gaseous ZnI2, name: zinc diiodide | ωB97X-D3(BJ) | harmonic wavenumber (mode 1 of 4 in ascending order) 67 cm-1 | harmonic wavenumber (mode 2 of 4 in ascending order) 68 cm-1 | harmonic wavenumber (mode 3 of 4 in ascending order) 165 cm-1 | harmonic wavenumber (mode 4 of 4 in ascending order) 361 cm-1
amorphous In-Ga-Zn oxide (In:Ga:Zn = 1:3:2), O atom (bonded to 1 Ga and 2 Zn; 3.62 Å from the defect) at an O vacancy holding one H (charge +1; as H on metal; the missing O was bonded to 2 In and 1 Ga; nearest metals Ga at 1.8 Å, In at 2.1 Å, In at 2.2 Å, Ga at 3.1 Å and Ga at 3.2 Å) | HSE06 on r2SCAN geometries (remark: such values missed their lab check; a learned potential made the glass) | quadrupole coupling C_Q of ¹⁷O 4.62 MHz
bond scission of adsorbed CH2CC(O)CHCCC that gives CHCC(O)CHCCC* and H* on iridium (211) | harmonic transition-state theory on RPBE//rev-vdW-DF2 | log10 of the forward rate constant in s⁻¹ (200 °C) 5.1 | log10 of the forward rate constant in s⁻¹ (300 °C) 6.5 | log10 of the forward rate constant in s⁻¹ (400 °C) 7.5 | log10 of the backward rate constant in s⁻¹ (300 °C, per site at unit coverages) 2.1
amorphous oxide with a metal composition of In:Ga:Zn = 3:1:1, In atom (bonded to 5 O; 3.37 Å from the defect) at an O vacancy (charge +2; the missing O was bonded to 2 In and 2 Zn; nearest metals In at 2.0 Å, Zn at 2.3 Å, Zn at 2.3 Å, In at 3.0 Å and Zn at 3.4 Å) | r2SCAN meta-GGA (remark: such values missed their lab check, which had only other elements; a learned potential made the glass; includes a lasting rearrangement of the glass; the sign means little, as η is near 1) | quadrupole coupling C_Q of ¹¹⁵In -136 MHz | field-gradient asymmetry η 0.99
C at the Σ5 (310)[001] symmetric tilt grain boundary in fcc Cu, interstitial, 2.47 solute atoms per nm² | r2SCAN + Landauer transport (remark: this method missed its lab check on pure metals' clean boundaries) | specific resistance added to the clean boundary's 0.336 fΩ m² | specific resistance 0.489 fΩ m² | mean electron reflection probability 35.9 % | Landauer conductance per area 0.7333 ×10¹⁵ S/m²
RhCl(CO)* → RhCl* + CO* on Rh(111) precovered with 3.0 Cl atoms/nm², lateral cell area: 1.01 nm² | harmonic transition-state theory on RPBE//rev-vdW-DF2 (remark: the saddle has no imaginary mode on a rigid slab) | log10 of the forward rate constant in s⁻¹ (200 °C) 3.7 | log10 of the forward rate constant in s⁻¹ (300 °C) 5.2 | log10 of the forward rate constant in s⁻¹ (400 °C) 6.3 | log10 of the backward rate constant in s⁻¹ (300 °C, per site at unit coverages) 9.3
CHCHCH(ads) → C2H2(ads) + CH(ads) on Si-terminated t-MoSi2(112) | RPBE//rev-vdW-DF2 (remark: the surface itself rearranges) | activation barrier from the adsorbed reactant 1.26 eV
the gas-phase dissociative ionization e⁻ + WOBr2 → WBr2⁺ + O + 2 e⁻ | ωB97M-V//ωB97X-D3(BJ) (remark: not checked against measurements; a ground state's spin is unsure) | thermochemical threshold energy at 0 K 15.51 eV
GaAl7N8 (Cm), Ni atom occupying an Al lattice site, ordered compound, not a random alloy, Wyckoff site 2a, 4 × N at d_avg = 1.90 Å | DD-RSH-CAM (remark: this method missed its lab check on levels) | emission width at 300 K (electron capture at charge 0) 0.66 eV
the (42-63) twin boundary in WC-type TaN | r2SCAN meta-GGA (remark: a lower structure may exist) | shortest N-N distance 2.62 Å | shortest N-Ta distance 1.99 Å | shortest Ta-Ta distance 2.81 Å
IGZO (P2/m), Au atom occupying a Ga lattice site, ordered cation arrangement, net magnetization 0 μB (q = 0), 1 μB (q = -1) | HSE06 hybrid DFT (remark: such values missed their lab check) | relaxation energy (charge 0, from the geometry of charge -1) 1.13 eV | Huang Rhys factor (charge 0, from the geometry of charge -1) 49 | effective phonon energy (charge 0, along the 0/-1 configuration coordinate) 19 meV | relaxation energy (charge -1, from the geometry of charge 0) 1.36 eV | Huang Rhys factor (charge -1, from the geometry of charge 0) 68 | effective phonon energy (charge -1, along the 0/-1 configuration coordinate) 17 meV
monoclinic (P21/c) HfO2 with Lu on 6.25% of the cation sites and compensating vacancies on 1.56% of the O sites, stress-free, one quasi-random Hf30Lu2O63 cell | r2SCAN+rVV10 (remark: not checked against measurements) | mean optical permittivity 4.52
monoclinic zirconia (P21/c), V_Zr-mediated Si_Zr diffusion, path: the lowest for long-range travel within one plane, charge -4 | r2SCAN meta-GGA (remark: a rival form or path lies close; not checked against measurements) | migration barrier at a hydrostatic volume change of -1.5% 4.285 eV | migration barrier at a hydrostatic volume change of +1.5% 4.790 eV | migration barrier at +2% biaxial strain in the (001) plane 4.694 eV | migration barrier at -1% strain under uniaxial stress along [100] 4.532 eV | migration barrier at +1% strain under uniaxial stress along [100] 4.576 eV
O vacancy in the vicinity of the a-SiO2/a-Al2O3 interface, in a-Al2O3 4.1 Å from interface 2, at a site bound to 3 Al, Fermi energy at the a-Al2O3 valence-band edge, against the isolated O2 molecule | HISS (remark: one site in one model; not checked against measurements) | formation energy (charge 0) 6.68 eV
alpha-quartz silica, vanadium diffusing interstitially, path: the lowest for long-range travel along one line, charge +2 | DFT (PBEsol) (remark: not checked against measurements) | migration barrier 0.36 eV | migration volume (positive if pressure raises the barrier) 2.4 Å³
an isolated pair of neutral Sr atoms, lowest electronic state found, spin-unrestricted | scalar-relativistic r2SCAN (remark: spin-contaminated, so the true ground state's may differ) | net number of unpaired spins (3.5 Å apart) 0.00
the reaction CH3C* + O* → CH2C* + OH* on Ru(10-15) | optB88-vdW//rev-vdW-DF2 (remark: not checked against measurements) | reaction energy (each species adsorbed separately) -0.01 eV
Hf in place of Al at the 180° domain wall on (21-30) in wurtzite AlN, an IDB* with a kink every 2½ cells, whose step moves those kinks, charge +1, one defect per 82 Å² of wall | PBEsol on r2SCAN+rVV10 geometries (remark: not checked against measurements) | barrier for the same area of wall without the defect 0.940 eV
gas-phase silyl group transfer between SiCl4 and Si2H6 producing SiH3SiCl3 and SiH3Cl | CCSD(T)//ωB97X-D3(BJ) (remark: not checked against measurements) | activation enthalpy at 298 K (from separated reactants, singlet path) 279.3 kJ/mol
bare Ru(0001) versus methylated amorphous SiO2 (a model of SiOCH), with 2.8 Si-CH3 and 1.4 OH per nm², initial uptake of (2,4-dimethylpentadienyl)(ethylcyclopentadienyl)ruthenium after the inhibitor trimethoxy(propyl)silane (100 Pa; a layer with a one-molecule gap in each cell wherever it stays), precursor at 10 Pa | transition-state theory on r2SCAN+rVV10 (no better than guessing on published processes) (remark: this method missed its lab check on sticking probabilities; first steps on ideal surfaces, not a film's selectivity; one patch of a glass that a learned potential made; the slab may have a lower form; this approach missed its lab check on selectivity; uptake on SiOCH may be too low) | log10 of the uptake rate on Ru(0001) over that on SiOCH (250 °C) 11.0 | log10 of the uptake rate on Ru(0001) over that on SiOCH (350 °C) 9.5
gaseous MoCpH, name: (cyclopentadienyl)hydridomolybdenum | binary-encounter-Bethe (BEB) theory on Hartree-Fock orbitals with an ωB97M-V threshold (remark: not checked against measurements; Hartree-Fock's electronic state may differ from DFT's; a ground state's spin is unsure) | total electron-impact ionization cross section at 8 eV 0.195 Å² | total electron-impact ionization cross section at 10 eV 0.768 Å² | total electron-impact ionization cross section at 12 eV 2.11 Å² | total electron-impact ionization cross section at 15 eV 4.10 Å² | total electron-impact ionization cross section at 20 eV 7.58 Å² | total electron-impact ionization cross section at 30 eV 12.4 Å²
cluster of 3 Ru atoms on Pt(111), adsorbed without reacting with the surface | RPBE (remark: the same calculation in r2SCAN+rVV10 missed its lab check; the heaped form may be barely stable, or a saddle; its magnetic state differs between methods) | energy of the heaped or upright form less the flat-lying form 1.25 eV
Mg2Cu (Fddd), axes labelled so that c > b > a | DFT (PBEsol) (remark: not checked against measurements) | ballistic conductance per area (across the (001) plane) 0.511 ×10¹⁵ S/m² | ballistic conductance per area (across the (100) plane) 0.623 ×10¹⁵ S/m² | ballistic conductance per area (across the (010) plane) 0.574 ×10¹⁵ S/m² | ballistic conductance per area (across the (110) plane) 0.600 ×10¹⁵ S/m² | ballistic conductance per area (across the (101) plane) 0.617 ×10¹⁵ S/m² | ballistic conductance per area (across the (011) plane) 0.557 ×10¹⁵ S/m²
cleavage of the Ge–Ge bond in GeH2(GeH3)-GeH3 (Ge cluster model) by H3PO4 in aqueous solution, 3 more waters included explicitly, 1 mol dm⁻³ etchant, proceeds directly with no adduct | LC-ωPBE-D3(BJ)/SMD//B3LYP-D4 (remark: this method missed its lab check; in ωB97M-V/SMD it lies below a neighboring minimum, so is no barrier from that side) | Gibbs energy of the second transition state relative to the separated reactants (H transfer, 25 °C) 161.8 kJ/mol
bare GaAs(111)B surface in its (2×2) phase, reaction H2(g) → H* + H* (dissociative adsorption) at two atoms of one trimer (bare As and bare As), lateral cell area of 1.66 nm² | r2SCAN+rVV10 | zero-point correction to the activation barrier (from the adsorbed state) 0.02 eV | zero-point correction to the transition-state energy (relative to the separated reactants) 0.07 eV | zero-point correction to the adsorption energy before reaction 0.05 eV | zero-point correction to the reaction energy (from the separated reactants to the product) 0.13 eV
a-Y2O3/a-SiO2 stack, O atom (bonded to 4 Y at 2.26 to 2.38 Å; 5.4 Å into the amorphous Y2O3 from the interface) in a stack | HSE06 ΔSCF (remark: atoms' shifts narrowly missed their lab check; one small model of the interface) | core-level O 1s binding-energy shift (relative to the mean line inside the amorphous Y2O3) 0.07 eV
monoclinic hafnium oxide (P21/c), O vacancy, fourfold-coordinated O site, +2 charge state, free-carrier scattering neglected, defect concentration 1×10²⁰ cm⁻³, directionally averaged | HSE06 (partly with r2SCAN force constants) + T-matrix and Boltzmann transport (remark: the same calculation in r2SCAN missed its lab check on dopants that give free carriers; the defect's scattering is probably a little low; the host's anharmonic force constants fit less well than usual; a lower structure may have been missed; this charge state may not be the stable one) | reduction of the lattice thermal conductivity at 300 K 23 % | added thermal resistivity at 300 K 23 m K/kW
HfN (Fm-3m), Ta on Hf's site | PBEsol on r2SCAN geometries (remark: not checked against measurements) | solution energy (against bulk Ta and bulk Hf) 1.60 eV
an O vacancy near the interface of amorphous SiO2 on amorphous InGaZnO4, 1.2 Å into the amorphous InGaZnO4 from interface 2, at a site bonded to 3 In | HSE06 hybrid DFT (remark: one site in one model; a metastable level; the glass itself may hold the carrier; this method missed its lab check; includes rebonding) | vertical level above valence band of amorphous InGaZnO4 (charge +1 to 0) 3.20 eV | relaxation energy after the vertical transition (charge +1 to 0) 1.42 eV | vertical level above valence band of amorphous InGaZnO4 (charge 0 to +1) 0.35 eV | relaxation energy after the vertical transition (charge 0 to +1) 1.43 eV | mass-weighted displacement ΔQ between the charge states (+1/0) 14.8 amu^½ Å
vacancy on the Cu sublattice at the Al/Cu-terminated (100) facet of CuAl (C2/m), ideally truncated crystal, lowest-energy surface termination, cell angle beta of 125 degrees | RPBE (remark: not checked against measurements; this ideal face wouldn't be stable in equilibrium) | effective formation energy (against the bulk, stoichiometric crystal at 300 °C) 0.01 eV
bare Mo(110), surface Mo atom (bonded to 10 Mo, and to O of the adsorbate; 0.1 Å above the adsorbate-free surface's top heavy atom; one of 2 alike) beside intact adsorbed tricarbonyl(2,3-dimethylbutadiene)ruthenium, coverage 0.89 per nm² | r2SCAN ΔSCF on r2SCAN+rVV10 geometries (remark: its lab check passed, but had no case like this; at best metastable, as a reacted form is lower) | core-level Mo 3d5/2 binding energy (from the Fermi level, calibrated to one measured line) 227.85 eV | core-level Mo 3d5/2 binding-energy shift (relative to the substrate's own line) -0.04 eV | initial-state part of the Mo 3d5/2 shift (relative to the substrate's own line) 0.10 eV | final-state (screening) part of the Mo 3d5/2 shift (relative to the substrate's own line) -0.14 eV
CaHg3 (P63/mmc), relaxed using the r2SCAN functional | HSE06 hybrid DFT | product ρλ of resistivity and mean free path (constant mean free path, along a) 13.4 ×10⁻¹⁶ Ω m² | product ρλ of resistivity and mean free path (constant mean free path, along c) 11.6 ×10⁻¹⁶ Ω m² | product ρλ of resistivity and mean free path (constant mean free path, from the conductivity's mean over directions) 12.8 ×10⁻¹⁶ Ω m²